Calculated properties

Rb₂K₂Na₄SeS₃ [I4mm] was studied in ωB97X (remark: doubtful: it includes the strain energy of another functional's geometry), where its mixing energy relative to RbKNa₂Se₂ and RbKNa₂S₂ in the P4mm structure equals 4.843 meV per atom.